Computed values

Task: estimate the PBE result for U<sub>3</sub>IrPt<sub>2</sub>Sn<sub>3</sub> [P-6].
Answer: E<sub>f</sub> -0.48 eV per atom

Q: What does r2SCAN give for W<sub>9</sub>Os<sub>2</sub>C<sub>7</sub> [R-3m]?
A: The E<sub>f</sub> is -0.07 eV per atom.

Q: What does HSEsol give for silver bismuth telluride [R-3m]?
A: The E<sub>f</sub> is -0.19 eV per atom.

Task: estimate the PBE result for NaAuI<sub>4</sub> [F222].
Answer: E<sub>f</sub> -0.43 eV per atom